Simulation summary

aqueous acid attack by H3O⁺ on cluster-modeled GaP (Ga(OH)2(H2O)-PH2) with hydrolytic Ga-P bond rupture (hydrolytic pathway, 1 M etchant, 4 added explicit waters) was studied in ωB97M-V/SMD//B3LYP-D4 (remark: this method missed its lab check; the change with temperature is unreliable; the metal has fewer neighbors than in many solids, so may react far more easily than its film; the metal may hold too few waters; ωB97M-V's barriers on metals are below measured ones), where its Gibbs energy barrier at 80 °C (largest rise from the reactants or any minimum reached first) equals 71.2 kJ/mol, its log10 of the Eyring rate per bond in s⁻¹ (80 °C, 1 mol/L of etchant) equals 2.3, its Gibbs energy barrier at 160 °C (largest rise from the reactants or any minimum reached first) equals 76.6 kJ/mol and its log10 of the Eyring rate per bond in s⁻¹ (160 °C, 1 mol/L of etchant) equals 3.7.

Within ωB97M-V/SMD//B3LYP-D4, the aqueous cleavage of the In-O bond of In(OH)2(H2O)-OGa(OH)2(H2O) (a cluster model of an oxide of In, Ga, Zn or Sn, such as IGZO or ITO) by HCl (3 extra explicit H2O, [preassociated etchant] = 1 M, via initial coordination of the entering group to the metal) (remark: this method missed its lab check; the change with temperature is unreliable; the metal has fewer neighbors than in many solids, so may react far more easily than its film; the metal may hold too few waters; ωB97M-V's barriers on metals are below measured ones; forms with a further bridge, which can be much lower, were left out) is found to have a Gibbs energy barrier at 80 °C (largest rise from the reactants or any minimum reached first) of 39.7 kJ/mol and a log10 of the Eyring rate per bond in s⁻¹ (80 °C, 1 mol/L of preassociated etchant) of 7.0.

the oxidation of the Ge–H bond in the germanium cluster model GeH(GeH3)2-H by HO2⁻ in water (1 further explicit water, etchant at 1 mol/L, one-step oxidation) was studied in ωB97M-V/SMD//B3LYP-D4 (remark: this method missed its lab check; the change with temperature is unreliable; probably too high, as this functional overestimates saddles with a long O-O bond; with so few waters the separated reactants lie too high, so the etchant seems too reactive; ωB97M-V's barriers for Ge and SiGe are far above those from measured etch rates), where its Gibbs energy barrier at 80 °C (largest rise from the reactants or any minimum reached first) equals 136.7 kJ/mol and its log10 of the Eyring rate per bond in s⁻¹ (80 °C, 1 mol/L of etchant) equals -7.3.

Within ωB97M-V/SMD//B3LYP-D4, the aqueous cleavage of the Si-O bond of Si(OH)3-OSi(OH)3 (a cluster model of SiO2) by OH⁻ (4 further explicit waters, etchant at 1 mol/L, associative path) (remark: this method missed its lab check; the change with temperature is unreliable) is found to have a Gibbs energy barrier at 80 °C (largest rise from the reactants or any minimum reached first) of 67.9 kJ/mol and a log10 of the Eyring rate per bond in s⁻¹ (80 °C, 1 mol/L of etchant) of 2.8.

Within ωB97M-V/SMD//B3LYP-D4, Ge-O bond breaking by HBr(aq) in GeO2 modeled as a Ge(OH)3-OGe(OH)3 cluster (3 additional explicit water molecules, 1 M preassociated etchant, associative pathway) (remark: this method missed its lab check; the change with temperature is unreliable) is found to have a Gibbs energy barrier at 80 °C (largest rise from the reactants or any minimum reached first) of 47.1 kJ/mol and a log10 of the Eyring rate per bond in s⁻¹ (80 °C, 1 mol/L of preassociated etchant) of 5.9.

Within ωB97M-V/SMD//B3LYP-D4, the wet-etch step in which aqueous HF2⁻ breaks the Si-Ge bond of the SiGe cluster model Si(GeH3)(OH)2-GeH3 (no further explicit waters, etchant at 1 mol/L, associative path) (remark: this method missed its lab check; the change with temperature is unreliable; with so few waters the separated reactants lie too high, so the etchant seems too reactive; ωB97M-V's barriers for Ge and SiGe are far above those from measured etch rates) is found to have a Gibbs energy barrier at 80 °C (largest rise from the reactants or any minimum reached first) of 39.3 kJ/mol and a log10 of the Eyring rate per bond in s⁻¹ (80 °C, 1 mol/L of etchant) of 7.1.

Within ωB97M-V/SMD//B3LYP-D4, the aqueous cleavage of the Sb-O bond of Sb(OH)2-OSb(OH)2 (a cluster model of the native oxide of a III-V compound of Sb) by HCl (3 additional explicit water molecules, 1 M preassociated etchant, associative pathway) (remark: this method missed its lab check; the change with temperature is unreliable) is found to have a Gibbs energy barrier at 80 °C (largest rise from the reactants or any minimum reached first, even off the path) of 29.1 kJ/mol and a log10 of the Eyring rate per bond in s⁻¹ (80 °C, 1 mol/L of preassociated etchant) of 8.6.

Within ωB97M-V/SMD//B3LYP-D4, aqueous silicon–oxygen bond hydrolysis facilitated by 1,2-diaminoethane in the Si(OSiH3)2(CH3)–OSiH3 cluster representing a low-κ organosilicate (extra explicit waters: 3, etchant: 1 M, mechanism: associative) (remark: this method missed its lab check; the change with temperature is unreliable) is found to have a Gibbs energy barrier at 80 °C (largest rise from the reactants or any minimum reached first) of 75.0 kJ/mol and a log10 of the Eyring rate per bond in s⁻¹ (80 °C, 1 mol/L of etchant) of 1.8.

Within ωB97M-V/SMD//B3LYP-D4, the aqueous cleavage of the Si-O bond of Si(OSiH3)(OH)2-OSiH3 (a cluster model of SiO2) by H2SO4 (3 further explicit waters, etchant at 1 mol/L, its parts already together, associative path) (remark: this method missed its lab check; the change with temperature is unreliable) is found to have a Gibbs energy barrier at 80 °C (largest rise from the reactants or any minimum reached first) of 82.9 kJ/mol, a log10 of the Eyring rate per bond in s⁻¹ (80 °C, 1 mol/L of preassociated etchant) of 0.6, a Gibbs energy barrier at 160 °C (largest rise from the reactants or any minimum reached first) of 101.3 kJ/mol and a log10 of the Eyring rate per bond in s⁻¹ (160 °C, 1 mol/L of preassociated etchant) of 0.7.

Within ωB97M-V/SMD//B3LYP-D4, the reaction Ge(GeH3)(OH)2-GeH3 + HF2⁻ (Ge-Ge cleavage, aqueous, Ge cluster model) (extra explicit waters: 3, etchant: 1 M, mechanism: associative) (remark: this method missed its lab check; the change with temperature is unreliable; a lower path may exist; ωB97M-V's barriers for Ge and SiGe are far above those from measured etch rates) is found to have a Gibbs energy barrier at 80 °C (largest rise from the reactants or any minimum reached first) of 140.8 kJ/mol and a log10 of the Eyring rate per bond in s⁻¹ (80 °C, 1 mol/L of etchant) of -8.0.

the hydrolysis of the Si–H bond of the silicon cluster model SiH(SiH3)2-H in water (model with 4 extra explicit waters, reacting associatively in pure water) was studied in ωB97M-V/SMD//B3LYP-D4 (remark: this method missed its lab check; the change with temperature is unreliable), where its Gibbs energy barrier at 80 °C (largest rise from the reactants or any minimum reached first) equals 134.3 kJ/mol, its log10 of the Eyring rate per bond in s⁻¹ (80 °C, in pure water) equals -7.0, its Gibbs energy barrier at 160 °C (largest rise from the reactants or any minimum reached first) equals 149.6 kJ/mol and its log10 of the Eyring rate per bond in s⁻¹ (160 °C, in pure water) equals -5.1.

the aqueous oxidation of the Si-Si bond of Si(OH)-Si across the dimer of a nine-atom cage cut from Si(100) and capped with H (a cluster model of silicon) by HO2⁻ (3 further explicit waters, etchant at 1 mol/L, multistep oxidation) was studied in ωB97M-V/SMD//B3LYP-D4 (remark: this method missed its lab check; the change with temperature is unreliable), where its Gibbs energy barrier at 80 °C (largest rise from the reactants or any minimum reached first) equals 35.3 kJ/mol and its log10 of the Eyring rate per bond in s⁻¹ (80 °C, 1 mol/L of etchant) equals 7.6.

Within ωB97M-V/SMD//B3LYP-D4, HF2⁻-induced Si–C bond scission in Si(OH)3–CH3 (low-k OSG cluster model) in aqueous solution (extra explicit waters: 3, etchant: 1 M, mechanism: associative) (remark: this method missed its lab check; the change with temperature is unreliable; B3LYP-D4 and ωB97M-V disagree, so the saddle may be misplaced) is found to have a Gibbs energy barrier at 80 °C (largest rise from the reactants or any minimum reached first) of 158.4 kJ/mol and a log10 of the Eyring rate per bond in s⁻¹ (80 °C, 1 mol/L of etchant) of -10.6.

Within ωB97M-V/SMD//B3LYP-D4, the aqueous oxidation of the Si-H bond of Si(OSiH3)2(SiH3)-H (a cluster model of silicon's native oxide) by peracetic acid (3 further explicit waters, etchant at 1 mol/L, multistep oxidation) (remark: this method missed its lab check; the change with temperature is unreliable) is found to have a Gibbs energy barrier at 80 °C (largest rise from the reactants or any minimum reached first) of 113.9 kJ/mol and a log10 of the Eyring rate per bond in s⁻¹ (80 °C, 1 mol/L of etchant) of -4.0.

Within ωB97M-V/SMD//B3LYP-D4, the aqueous HF + HCl etch step that breaks the Si-O bond of the SiO2 model cluster Si(OH)2F-OSiH3 (3 additional explicit water molecules, 1 M preassociated etchant, associative pathway) (remark: this method missed its lab check; the change with temperature is unreliable) is found to have a Gibbs energy barrier at 80 °C (largest rise from the reactants or any minimum reached first) of 55.5 kJ/mol and a log10 of the Eyring rate per bond in s⁻¹ (80 °C, 1 mol/L of preassociated etchant) of 4.7.

Within ωB97M-V/SMD//B3LYP-D4, the aqueous cleavage of the Ga-N bond of GaCl2(H2O)-NH2 (a cluster model of GaN) by HF (3 further explicit waters, etchant at 1 mol/L, a path on which the metal first binds the new group) (remark: this method missed its lab check; the change with temperature is unreliable; the metal has fewer neighbors than in many solids, so may react far more easily than its film; the metal may hold too few waters; ωB97M-V's barriers on metals are below measured ones) is found to have a Gibbs energy barrier at 80 °C (largest rise from the reactants or any minimum reached first) of 57.8 kJ/mol and a log10 of the Eyring rate per bond in s⁻¹ (80 °C, 1 mol/L of etchant) of 4.3.

the Si-C bond-breaking step in wet etching of low-k SiCOH (modeled by the Si(OSiH3)3-CH3 cluster) by HF in water (adduct-free direct pathway, 1 M etchant, 3 added explicit waters) was studied in ωB97M-V/SMD//B3LYP-D4 (remark: this method missed its lab check; the change with temperature is unreliable), where its Gibbs energy barrier at 80 °C (largest rise from the reactants or any minimum reached first) equals 186.0 kJ/mol and its log10 of the Eyring rate per bond in s⁻¹ (80 °C, 1 mol/L of etchant) equals -14.6.

Within ωB97M-V/SMD//B3LYP-D4, the reaction of the silicon oxynitride model cluster Si(OSiH3)3-NHSiH3 with aqueous F⁻ to break the Si–N bond (extra explicit waters: 3, etchant: 1 M, mechanism: associative) (remark: this method missed its lab check; the change with temperature is unreliable; ωB97M-V's Si-N barriers are far below those from measured etch rates) is found to have a Gibbs energy barrier at 80 °C (largest rise from the reactants or any minimum reached first) of 97.9 kJ/mol and a log10 of the Eyring rate per bond in s⁻¹ (80 °C, 1 mol/L of etchant) of -1.6.

the aqueous cleavage of the Si-Si bond of SiH2(OH)-SiH2PH2 (a cluster model of phosphorus-doped silicon) by water (extra explicit H2O: 3, medium: pure water, mechanism: direct with no adduct) was studied in ωB97M-V/SMD//B3LYP-D4 (remark: this method missed its lab check; the change with temperature is unreliable), where its Gibbs energy barrier at 80 °C (largest rise from the reactants or any minimum reached first) equals 110.0 kJ/mol, its log10 of the Eyring rate per bond in s⁻¹ (80 °C, in pure water) equals -3.4, its Gibbs energy barrier at 160 °C (largest rise from the reactants or any minimum reached first) equals 123.1 kJ/mol and its log10 of the Eyring rate per bond in s⁻¹ (160 °C, in pure water) equals -1.9.

the wet-etch step in which aqueous OH⁻ breaks the Ge-O bond of the GeO2 cluster model GeCl2(OH)-OGeH3 (extra explicit waters: 3, etchant: 1 M, mechanism: associative) was studied in ωB97M-V/SMD//B3LYP-D4 (remark: this method missed its lab check; the change with temperature is unreliable), where its Gibbs energy barrier at 80 °C (largest rise from the reactants or any minimum reached first) equals 59.5 kJ/mol and its log10 of the Eyring rate per bond in s⁻¹ (80 °C, 1 mol/L of etchant) equals 4.1.

Within ωB97M-V/SMD//B3LYP-D4, the aqueous cleavage of the Si-O bond of Si(CH3)(OCH3)(CH2OC(O)(C(CH3)(=CH2)))-OCH3 by acid hydrolysis with H3O⁺ (extra explicit waters: 3, etchant: 1 M, mechanism: associative) (remark: this method missed its lab check; the change with temperature is unreliable; probably too high, as the hydronium must stay beside the bond) is found to have a Gibbs energy barrier at 80 °C (largest rise from the reactants or any minimum reached first) of 75.8 kJ/mol, a log10 of the Eyring rate per bond in s⁻¹ (80 °C, 1 mol/L of etchant) of 1.7, a Gibbs energy barrier at 160 °C (largest rise from the reactants or any minimum reached first) of 92.2 kJ/mol and a log10 of the Eyring rate per bond in s⁻¹ (160 °C, 1 mol/L of etchant) of 1.8.

Within ωB97M-V/SMD//B3LYP-D4, the reaction in water of the HF2⁻ anion with the silicon nitride model compound Si(NH2)2F-NHSiH3 to break the Si–N bond (extra explicit waters: 6, etchant: 1 M, mechanism: associative) (remark: this method missed its lab check; the change with temperature is unreliable; probably overstates the barrier, as another protonated group would leave first; ωB97M-V's Si-N barriers are far below those from measured etch rates) is found to have a Gibbs energy barrier at 80 °C (largest rise from the reactants or any minimum reached first) of 58.6 kJ/mol and a log10 of the Eyring rate per bond in s⁻¹ (80 °C, 1 mol/L of etchant) of 4.2.

Within ωB97M-V/SMD//B3LYP-D4, the aqueous cleavage of the Si-O bond of Si(OH)F2-OSiH3 (a cluster model of SiO2) by H3PO4 (3 further explicit waters, etchant at 1 mol/L, associative path) (remark: this method missed its lab check; the change with temperature is unreliable) is found to have a Gibbs energy barrier at 80 °C (largest rise from the reactants or any minimum reached first) of 59.5 kJ/mol, a log10 of the Eyring rate per bond in s⁻¹ (80 °C, 1 mol/L of etchant) of 4.1, a Gibbs energy barrier at 160 °C (largest rise from the reactants or any minimum reached first) of 75.6 kJ/mol and a log10 of the Eyring rate per bond in s⁻¹ (160 °C, 1 mol/L of etchant) of 3.8.

Within ωB97M-V/SMD//B3LYP-D4, the aqueous cleavage of the Si-O bond of Si(OSiH3)2(OH)-OSiH3 (a cluster model of SiO2) by water (helped by F⁻) (3 further explicit waters, etchant at 1 mol/L, associative path) (remark: this method missed its lab check; the change with temperature is unreliable) is found to have a Gibbs energy barrier at 80 °C (largest rise from the reactants or any minimum reached first) of 83.7 kJ/mol and a log10 of the Eyring rate per bond in s⁻¹ (80 °C, 1 mol/L of etchant) of 0.5.